Computed values

Zr on W's site beside O on Se's site in free-standing monolayer 2H-WSe2 / HSE (remark: such sites, shapes and spins missed their lab check) / shortest Zr–O bond length, charge state +1 2.08 Å / Bader charge of the Zr atom in charge state +1 1.95 e / shortest O–W bond length, charge state +1 2.05 Å / Bader charge of the O atom in charge state +1 -1.21 e / shortest Zr–O bond length, charge state 0 2.09 Å / Bader charge of the Zr atom in charge state 0 1.93 e
HfSiO4 (space group I41/amd), Zr on Hf's site / r²SCAN (remark: this charge state isn't settled) / d_min(Zr–O), q = +1 2.11 Å / displacement of Zr from the lattice site in charge state +1 0.05 Å
rhombohedral YOF, substitutional Zr impurity at the Y site / HSE / d_min(Zr–O), q = -2 2.19 Å / displacement of Zr from the lattice site in charge state -2 0.33 Å / d_min(Zr–O), q = -3 2.08 Å / displacement of Zr from the lattice site in charge state -3 0.32 Å
B-Nb2O5 (space group C2/c), substitutional Zr impurity at the Nb site / DD-RSH-CAM (remark: this charge state isn't settled) / d_min(Zr–O), q = +1 1.95 Å / displacement of Zr from the lattice site in charge state +1 0.21 Å / d_min(Zr–O), q = 0 1.97 Å / displacement of Zr from the lattice site in charge state 0 0.23 Å / d_min(Zr–O), q = -1 1.92 Å / displacement of Zr from the lattice site in charge state -1 0.03 Å
ZnInGaO4 (space group R3m), Zr on Ga's site / r²SCAN / d_min(Zr–O), q = +1 2.00 Å / displacement of Zr from the lattice site in charge state +1 0.02 Å
tetragonal TiBaO3 (space group P4mm), substitutional Zr impurity at the Ti site / DD-RSH-CAM (remark: the perfect host is probably unstable at 0 K; this charge state isn't settled) / d_min(Zr–O), q = +2 1.94 Å / displacement of Zr from the lattice site in charge state +2 0.28 Å / d_min(Zr–O), q = +1 2.01 Å / displacement of Zr from the lattice site in charge state +1 0.07 Å / d_min(Zr–O), q = 0 2.00 Å / displacement of Zr from the lattice site in charge state 0 0.07 Å
ferroelectric NbLiO3 (space group R3c), substitutional Zr impurity at the Li site / r²SCAN (remark: this charge state isn't settled) / d_min(Zr–O), q = +2 2.02 Å / displacement of Zr from the lattice site in charge state +2 0.08 Å
alpha-BeO, substitutional Zr impurity at the Be site / DD-RSH-CAM / d_min(Zr–O), q = +2 1.91 Å / displacement of Zr from the lattice site in charge state +2 0.14 Å / d_min(Zr–O), q = +1 1.94 Å / displacement of Zr from the lattice site in charge state +1 0.23 Å / d_min(Zr–O), q = 0 2.04 Å / displacement of Zr from the lattice site in charge state 0 0.24 Å